Calculated properties

Formula & Space group & Case & Theory & Remark & Result \\
\hline
Bi3Mg4SbSr2 & Amm2 & - & PBEsol+D3(BJ) & - & formation energy from the elements -0.59 eV per atom \\
In5MgNi4Sn2 & P-42m & - & PET-OMat-S (machine-learned potential) & - & bulk modulus 75 GPa \\
HgSeTe2Zn2 & Imm2 & +1% uniaxial strain along [010] & HISS & - & lowest q = 0 optical phonon frequency ν_opt (minus sign if imaginary) 33.33 cm^-1 \\
PtSSe7Zr3 & P3m1 & - & LDA & - & formation energy from the elements -1.17 eV per atom \\
FeGaSn & F-43m & - & LDA (VWN) & not the ground state; doubtful & DOS within ~0.2 eV of EF 0.942 states/eV per atom; mean Fermi velocity ⟨vF⟩ 3.973 10⁵ m/s \\
B2 RuTi & - & -3% uniaxial strain along [111] & r²SCAN & without LO-TO splitting & ω_max(Γ) 249 cm^-1 \\
GeSi5C5Sn & P3m1 & +0.8% biaxial strain in the (0001) plane & PBEsol & - & DOS within ~0.4 eV of EF 0.121 states/eV per atom; energy relative to the unstrained structure 1.910 meV atom⁻¹; mean in-plane stress σ∥ (positive = tensile) 2.727 GPa \\
Be2SSe & P-4m2 & at 4.5 GPa & SOGGA & - & cell volume per atom 14.7 A^3/atom \\
GdAgTe2 & P-421m & - & r²SCAN & - & magnetic moment per atom 0.00 μB per atom \\
AlGa4N6Y & P3m1 & - & HSE06 & - & theoretical smallest valence-to-conduction band gap at the same k-point 3.081 eV \\
O8Ta2W & Cm & - & PBEsol & doubtful & minimum distance from W to its nearest neighbors 1.768 Å; maximum first-shell bond length around tungsten 2.107 Å \\
KReCl6 & R-3 & - & rev-vdW-DF2 & doubtful: it includes the strain energy of another functional's geometry & formation energy from the elements -1.11 eV per atom \\
Ag2AlInO4 & P-3m1 & - & MACE-MPA-0+D3(BJ) (machine-learned potential) & - & cell volume per atom 13.0 A^3/atom \\
NaRuF6 & R-3 & -0.5% biaxial strain in the (0001) plane & r2SCAN+rVV10 & - & magnetic moment per atom 0.38 μB per atom \\
HfB (hafnium monoboride) & Cmcm & - & PBEsol & - & ρ(300 K) 19.3 uOhm cm \\
SeTeZn2 & P4/mmm & - & vdW-DF2 & - & Debye temperature from elastic constants 234.2 K \\